Formula, System, Functional, Remark, Result
amorphous In-Zn mixed oxide with a molar In-to-Zn ratio of 1:1, "O atom (bonded to 2 In and 2 Zn; 3.40 Å from the defect) at interstitial H (charge -1; as H on metal; nearest metals Zn at 1.6 Å, In at 2.1 Å, In at 2.3 Å, Zn at 2.6 Å and Zn at 3.1 Å)", LAK on r2SCAN geometries, such values missed their lab check; a learned potential made the glass; usually not the lowest form at this charge; includes a lasting rearrangement of the glass, ¹⁷O quadrupole coupling C_Q (eQV_zz/h) -1.56 MHz
amorphous-phase InGaZnO₄, "O atom (bonded to 1 In, 1 Ga and 1 Zn; 3.66 Å from the defect) at an O vacancy (charge 0; the missing O was bonded to 2 Ga and 2 Zn; nearest metals Ga at 1.4 Å, Zn at 1.6 Å, Zn at 2.3 Å, Ga at 2.4 Å and Zn at 3.5 Å)", DFT-r2SCAN, such values missed their lab check; a learned potential made the glass, ¹⁷O quadrupole coupling C_Q (eQV_zz/h) 4.97 MHz; EFG asymmetry parameter η 0.51